Calculated properties

Task: estimate the r2SCAN result for a hafnium–hydrogen defect pair (Hf<sub>Y</sub>–H<sub>i</sub>) in bixbyite Y<sub>2</sub>O<sub>3</sub> (charge state -1, C1 symmetry).
Answer: interatomic distance d_H–Y from the defect H, averaged over 4 adjacent Y atoms 2.314 Å and total spin moment m<sub>spin</sub> 1 μB